DFT results

ωB97M-V//r2SCAN+rVV10 run on RuO4 adsorbed on Si(111), with one H on each top Si atom, coverage 0.87 per nm², intact (remark: not checked against measurements; at best metastable, as a reacted form is lower in r2SCAN+rVV10; a bond of the surface opens) finished: adsorption energy (negative if bound) = -3.90 eV
ωB97M-V//r2SCAN+rVV10 run on NH₃ on AlN(0001) with 75% of top Al sites capped by OH and 25% by H₂O, coverage 1.00 per nm², intact (remark: not checked against measurements; the slab has an unscreened polarization field; the surface is metastable, as it has a lower form; at best metastable, as a reacted form is lower in r2SCAN+rVV10) finished: adsorption energy (negative if bound) = -0.40 eV
vdW-DF2 run on ZrCl₄/Cu(111), clean surface, coverage 1.14 per nm², intact (remark: the same calculation in r2SCAN+rVV10 missed its lab check) finished: adsorption energy (negative if bound) = -0.25 eV
rev-vdW-DF2//r2SCAN+rVV10 run on Hf(NMe2)4 adsorbed on bare InP(110), coverage 0.68 per nm², intact (remark: the same calculation in r2SCAN+rVV10 missed its lab check) finished: adsorption energy (negative if bound) = -1.65 eV
HSE06-D3//r2SCAN+rVV10 run on atomic H adsorbed on amorphous Al2O3 with 7.2 F per nm², coverage 0.90 per nm² (remark: not checked against measurements; one small patch, and a learned potential made the glass; the surface is metastable, as it has a lower form) finished: adsorption energy (negative if bound) = -0.88 eV, adsorption energy (against half a free H2 molecule) = 1.39 eV
HSE06-D3//r2SCAN+rVV10 run on InMe3 adsorbed on bare In0.5Ga0.5As(110), coverage 0.69 per nm², intact (remark: the same calculation in r2SCAN+rVV10 missed its lab check; partly dissociated, with a bond stretched by over 18%; the alloy is an ordered stand-in) finished: adsorption energy (negative if bound) = -1.68 eV
optB88-vdW//rev-vdW-DF2 run on adsorbed AlH(CH₃)Cl on Al-terminated Al₃Ta(110) (remark: the same calculation in rev-vdW-DF2 missed its lab check) finished: adsorption energy (negative if bound) = -1.97 eV, formation energy (against Al(s), CH4(g), HCl(g) and H2(g)) = -2.21 eV
RPBE-D3//r2SCAN+rVV10 run on MeCpH adsorbed on α-cristobalite SiO2(101) with 4.9 single silanols per nm², coverage 0.61 per nm², intact (remark: the same calculation in r2SCAN+rVV10 missed its lab check) finished: adsorption energy (negative if bound) = -0.61 eV
RPBE//rev-vdW-DF2 run on Al(N(CH3)2)2(Me-amd) adsorbed on Al-terminated θ-CuAl2(001), Me-amd: N,N'-dimethylacetamidinate (remark: the same calculation in rev-vdW-DF2 missed its lab check) finished: adsorption energy (negative if bound) = -0.07 eV, formation energy (against Al(s), CH4(g), NH3(g) and H2(g)) = 8.65 eV
rev-vdW-DF2 run on atomic S adsorbed on Ru(0001), with a quarter layer of O in hcp hollows (2×2), coverage 0.99 per nm² (remark: not checked against measurements) finished: adsorption energy (negative if bound) = -5.35 eV
ωB97M-V//r2SCAN+rVV10 run on amorphous HfO₂ with 6.7 F per nm², with adsorbed SiCl₄, coverage 0.84 per nm², intact (remark: not checked against measurements; one small patch, and a learned potential made the glass; the surface is metastable, as it has a lower form; at best metastable, as a reacted form is lower in r2SCAN+rVV10) finished: adsorption energy (negative if bound) = -0.83 eV
vdW-DF2 run on SiHCl₃/O-terminated TiN(111), the O filling every site of the would-be next N layer, coverage 1.08 per nm², intact (remark: not checked against measurements; an idealized termination) finished: adsorption energy (negative if bound) = -0.39 eV
rev-vdW-DF2 run on CH₃/Mo(321) adsorption system (remark: this method missed its lab check) finished: adsorption energy (negative if bound) = -2.82 eV, formation energy (against CH4(g) and H2(g)) = -0.36 eV
HSE06-D3//r2SCAN+rVV10 run on Si₂H₆/β-Si₃N₄(0001) adsorption system with site densities of 6.0 per nm² for OH and 6.0 per nm² for NH, coverage 0.67 per nm², intact (remark: not checked against measurements; the surface is metastable, as it has a lower form) finished: adsorption energy (negative if bound) = -0.46 eV
rev-vdW-DF2 run on SiCl₄ on Si-terminated hexagonal MoSi₂(101̄1) (remark: this method missed its lab check) finished: adsorption energy (negative if bound) = -0.42 eV, formation energy (against HCl(g), SiH4(g) and H2(g)) = -3.58 eV
rev-vdW-DF2//r2SCAN+rVV10 run on SiH₂I₂ on the wurtzite ZnO(101̄0) facet, hydroxylated with 3.0 terminal and 3.0 bridging OH per nm² and carrying 3.0 H₂O per nm², coverage 0.75 per nm², intact (remark: not checked against measurements; at best metastable, as a reacted form is lower in r2SCAN+rVV10) finished: adsorption energy (negative if bound) = -1.01 eV
r2SCAN+rVV10 run on N₂/Rh(111), clean surface, coverage 1.01 per nm², intact (remark: this method missed its lab check) finished: adsorption energy (negative if bound) = -0.75 eV
rev-vdW-DF2 run on SiMe3(NMe2) adsorbed on Co(0001), with a full layer of H in fcc hollows, coverage 1.19 per nm², intact (remark: not checked against measurements) finished: adsorption energy (negative if bound) = -0.59 eV
r2SCAN+rVV10 run on GeH4 adsorbed on Ir(111), with a quarter layer of O in fcc hollows (2×2), coverage 0.98 per nm², intact (remark: not checked against measurements; at best metastable, as a reacted form is lower in r2SCAN+rVV10) finished: adsorption energy (negative if bound) = -0.32 eV
r2SCAN+rVV10 run on AlMe2(OiPr) adsorbed on bare Si0.5Ge0.5(100), with buckled dimers (p(2×2)), coverage 0.82 per nm², intact (remark: this method missed its lab check; one random arrangement of the alloy; counts from the monomer, though the vapour can be largely dimers; at best metastable, as a reacted form is lower in r2SCAN+rVV10) finished: adsorption energy (negative if bound) = -2.63 eV
rev-vdW-DF2 run on adsorbed CoH(PF₃)₄ on Si-terminated CoSi₂(111) (remark: this method missed its lab check) finished: adsorption energy (negative if bound) = -0.55 eV, formation energy (against Co(s), HF(g), PH3(g) and H2(g)) = -8.25 eV
RPBE-D3//r2SCAN+rVV10 run on MeNH2 adsorbed on bare anatase TiO2(101), coverage 0.86 per nm², intact finished: adsorption energy (negative if bound) = -1.30 eV
rev-vdW-DF2 run on Al(CH3)Cl2 adsorbed on Al/Sc-terminated Al3Sc(111) (remark: this method missed its lab check) finished: adsorption energy (negative if bound) = -1.70 eV, formation energy (against Al(s), CH4(g), HCl(g) and H2(g)) = -3.23 eV
RPA+rSE@PBEsol//r2SCAN+rVV10 run on TiCl₄ adsorbed on fluorinated β-Ga₂O₃(010) with 2.9 terminal and 8.7 bridging F per nm², coverage 0.73 per nm², intact (remark: not checked against measurements; the surface is metastable, as it has a lower form) finished: adsorption energy (negative if bound) = -1.55 eV